crystal, system, theory, result
[Mg(C6H5O7)(OH)(H2O)2]²⁻ in aqueous solution, "octahedral, singlet, ligand bound by 1 alcohol OH and 2 carboxyl O, protonated at coordinated alcohol O; ligand, in any protonation state: citrate", ωB97M-V/SMD//B3LYP-D4 with no outer waters, highest occupied MO energy -9.443 eV; ε_LUMO (orbital may be diffuse) 0.711 eV; continuum solvation energy -847.1 kJ/mol; dipole moment about the center of mass 9.54 D
aqueous [As(C4H3O6)(OH)]⁻ ion, "trigonal pyramidal, singlet, ligand bound by 1 alcohol O and 1 carboxyl O, protonated at alcohol O; ligand, in any protonation state: L-tartrate", ωB97M-V/SMD//B3LYP-D4 with no outer waters, highest occupied MO energy -9.778 eV; ε_LUMO (orbital may be diffuse) 1.018 eV; continuum solvation energy -291.2 kJ/mol; dipole moment about the center of mass 13.46 D
[Ru(NH3)2(H2O)4]⁴⁺ in aqueous solution, "octahedral, triplet", ωB97M-V/SMD//B3LYP-D4 with no outer waters, highest occupied MO energy -12.992 eV; ε_LUMO (orbital may be diffuse) -3.888 eV; continuum solvation energy -3391.3 kJ/mol; dipole moment about the center of mass 1.61 D
aqueous [Bi(C10H12N2O8)(H2O)2]⁻ ion, "dodecahedral, singlet, ligand bound by 2 amine N and 4 carboxyl O; ligand, in any protonation state: ethylenediaminetetraacetate", ωB97M-V/SMD//B3LYP-D4 with no outer waters, highest occupied MO energy -9.117 eV; ε_LUMO (orbital may be diffuse) 0.744 eV; continuum solvation energy -359.1 kJ/mol; dipole moment about the center of mass 4.61 D
[As(C2H3O2)2(OH)]⁰(aq), "trigonal pyramidal, singlet, ligand bound by 2 carboxyl O; ligand, in any protonation state: acetate", ωB97M-V/SMD//B3LYP-D4 with no outer waters, highest occupied MO energy -10.248 eV; ε_LUMO (orbital may be diffuse) 0.968 eV; continuum solvation energy -71.0 kJ/mol; molecular electric dipole moment 2.17 D
aqueous [TiCl3(OH)(H2O)2]⁻ ion, "octahedral, doublet", ωB97M-V/SMD//B3LYP-D4 with no outer waters, highest occupied MO energy -7.769 eV; ε_LUMO (orbital may be diffuse) 0.577 eV; continuum solvation energy -290.5 kJ/mol; dipole moment about the center of mass 11.33 D